DFT results

| crystal | method | remark | result |
|---|---|---|---|
| cubic SrZrO3 (110)/cubic RbBr (110) stack, lattice match 3 | r²SCAN+rVV10 | - | ideal work of separation 0.533 J m-2; minimum distance across the interface d_min 2.79 angstrom; dipole potential step across the interface 1.20 eV |
| cubic ScPt3 (110)/antifluorite Na2O (110) stack | r²SCAN+rVV10 | this method failed a lab check: work of separation | ideal work of separation 2.55 J m-2 |